Simulation summary

* Ba2Co2O5 (space group P-1): r2SCAN+U E_f -2.04 eV/atom
* AgRhF6 (space group P-1, #2): r²SCAN highest magnetic moment on any atom 0.69 Bohr magnetons, magnetisation μ_0M 0.22 T, energy by which FM order is favored over the best competing order 8 meV per magnetic atom
* Ti3In (space group Pm-3m): r²SCAN mean atomic volume 18.7 A^3/atom
* rhombohedral potassium niobate: r²SCAN calculated density 4.60 g/cm³, E_coh per atom 5.92 eV/atom [experiment: KNbO3 (distorted perovskite, Amm2): density 4.62 g/cm³]
* Ca3SbCl9 (space group Pm-3m): r²SCAN ε_elec from r2SCAN 4.42
* Ba3FeTe5 (space group P-62m, #189): r2SCAN+rVV10 highest magnetic moment on any atom 3.56 Bohr magnetons, magnetisation μ_0M 0.00 T, modulus of the electron spin polarization P(E_F) 0.0 %, energy by which FM order is favored over the best competing order -28 meV per magnetic atom
* GdCmO3 (space group P-3m1, #164): r²SCAN E_f -3.59 eV/atom
* NiPdIn2 (space group C2/m, #12): r²SCAN incompressibility 110 GPa